Calculated properties

Task: estimate the DFT-PBEsol result for the (100) surface plane of tetragonal Bi$_2$Pd (film thickness 8.4 Å).
Answer: workfunction 4.30 eV

In experiments on WC (hexagonal, P-6m2), the formation enthalpy is -9.1 kcal/mol.
Q: What does DFT (LDA) give for tungsten monocarbide (WC) (P6$_3$/mmc) (remark: doubtful: it includes the strain energy of another functional's geometry)?
A: The ΔH$_f$ is -0.01 eV per atom.

Task: estimate the PET-OMat-S (machine-learned potential) result for neutral Sn$_\text{Si}$ (site 1 of 2) in SnGe$_3$Si$_2$N$_8$ (Pm) (supercell size: 28 atoms, reference: pure elements).
Answer: defect formation enthalpy ΔH$_f$ 4.12 eV

Task: estimate the DFT-PBEsol result for a neutral cerium vacancy in CeCo2Si2 (I4/mmm) (supercell size: 25 atoms).
Answer: average outward movement of the atoms coordinating the defect site -0.006 Å and largest displacement magnitude among host-lattice atoms 0.047 Å

Task: estimate the DFT-PBEsol result for neutral Be$_\text{Ti}$ (next to 6 Be, 2 Ga and 6 Ti) in Be$_2$GaTi$_3$ (P-3m1) (36-atom host supercell).
Answer: DOS within ~0.4 eV of E$_F$ 0.628 states/eV per atom

Q: What does rigid-ion Morse (force field) give for TiSnO$_4$ (I-4m2)?
A: The atomic volume is 12.3 Å³ per atom.

Q: What does revPBE+D3(BJ) give for Bi$_\text{Zn}$ in zinc silicon nitride (ZnSiN$_2$) (R3m) (sublattice concentration 1/7)?
A: The theoretical maximum bandgap in the neighbourhood of the Fermi energy is 1.286 eV and the theoretical E$_{LUMO}$ − E$_{HOMO}$ is 0.000 eV.

Task: estimate the DFT-PBE result for neutral Sb$_\text{Al}$ (site 1 of 3) in In$_2$Al$_3$AsSb$_4$ (Cm) (supercell size: 30 atoms, reference: pure elements).
Answer: defect formation enthalpy ΔH$_f$ 1.57 eV

Q: What does RPBE give for a sheet of TiSnS$_4$?
A: The E$_{vac}$ − E$_{VBM}$ is 6.37 eV.

Task: estimate the rSCAN result for Cs3P2BrCl8 (C2/m) (remark: doubtful: it includes the strain energy of another functional's geometry).
Answer: E$_{mix}$ (ref. Cs$_3$P$_2$Cl$_9$ and Cs$_3$P$_2$Br$_9$, both P-3m1) 2.221 meV atom⁻¹

As measured, MoO3 (Pnma) has an electron affinity of 6.4 eV.
Task: estimate the rev-vdW-DF2 result for a sheet of molybdite (molybdic oxide) (1 monolayer).
Answer: electron affinity χ 7.02 eV

Q: What does optB88-vdW give for P$_\text{S}$ (site 3 of 4) in NbMoS$_4$ (Cm) (sublattice concentration 1/24)?
A: The DOS within ~0.4 eV of E$_F$ is 0.533 states/eV per atom.

Task: estimate the PET-MAD-S 1.6 (machine-learned potential) result for PtZnSn$_2$ (P-3m1).
Answer: ΔH$_f$ -0.34 eV per atom

Q: What does DFT-PBEsol give for the (001) surface plane of rock-salt silver monochloride (film thickness 11.1 Å) (remark: doubtful: it includes the strain energy of another functional's geometry)?
A: The surface energy γ is 0.22 J/m².

Task: estimate the MACE-MPA-0 (machine-learned potential) result for the (111) surface plane of L12 AuCu$_3$ (Pm-3m) (film thickness 6.6 Å).
Answer: surface energy γ 0.98 J/m²

Q: What does DFT-PBEsol give for the (0001) surface plane of Sr$_3$GaN$_3$ (P6$_3$/m) (film thickness 5.4 Å)?
A: The E$_{vac}$ − E$_{VBM}$ is 3.38 eV.